Computed values

## V6GaSi(111) surface (Pm-3), terminated by 3 V, with Ga beneath and, on the other side, Si-terminated, with 3 V beneath
r²SCAN results
surface energy γ̄ (mean of top and bottom surfaces): 2.55 J m-2
isotropic part of the mean tensile surface stress: 0.7 N/m

## ordered Hf0.5Zr0.5Zn3(10-11) surface (P-6m2), ZrZn-terminated, with HfZn beneath and, on the other side, terminated by 2 Zn, with 2 Zn and HfZn beneath
r²SCAN results
surface energy γ̄ (mean of top and bottom surfaces): 1.71 J m-2
isotropic part of the mean tensile surface stress: 1.9 N/m

## AgCuAl2O4(10-10) surface (P-6m2), CuO2-terminated, with 2 Al beneath and, on the other side, AgO2-terminated, with 2 Al beneath
r²SCAN results
surface energy γ̄ (mean of top and bottom surfaces): 1.09 J m-2
height of occupied surface states above the valence-band maximum (VBM): 0.39 eV
isotropic part of the mean tensile surface stress: 2.0 N/m

## Sr3Ta2O8(001) surface (C2/c), terminated by half a plane of Sr, with O beneath
r²SCAN results
surface energy γ̄ (mean of top and bottom surfaces): 0.79 J m-2
depth of empty surface states below the conduction band minimum: 0.60 eV
isotropic part of the mean tensile surface stress: 0.0 N/m

## RuRh4Al5(100) surface (P4/mmm), terminated by Al (out of 5 Al), with RuRh4 beneath and, on the other side, terminated by 4 Al (out of 5 Al), with RuRh4 beneath
r²SCAN results
surface energy γ̄ (mean of top and bottom surfaces): 2.85 J m-2
isotropic part of the mean tensile surface stress: 1.7 N/m

## TbAl3Cl12(10-10) surface (P3112), terminated by 2 Cl, with 2 Al, 4 Cl, 2 Cl, Tb (out of TbCl2) and 4 Cl beneath and, on the other side, terminated by 2 Cl, with 2 Cl (out of TbCl2), 2 Al, 2 Cl, 2 Cl, 2 Cl and Tb2Cl6 beneath
r2SCAN+rVV10 results
surface energy γ̄ (mean of top and bottom surfaces): 0.11 J m-2
height of occupied surface states above the valence-band maximum (VBM): 0.58 eV
isotropic part of the mean tensile surface stress: 0.0 N/m

## La8IrSe4S3(01-12) surface (R-3m), La4Se2S2-terminated, with La4IrSe2S beneath and, on the other side, La4IrSe2S-terminated, with La4Se2S2 beneath
r2SCAN+rVV10 results
surface energy γ̄ (mean of top and bottom surfaces): 0.80 J m-2
isotropic part of the mean tensile surface stress: 1.2 N/m

## Ni2TiAl (Fm-3m), (111) surface, ending in half a plane of Ni over Al and, on the other side, ending in half a plane of Ni over Ti
r²SCAN results
surface energy γ̄ (mean of top and bottom surfaces): 2.37 J m-2
isotropic part of the mean tensile surface stress: 2.0 N/m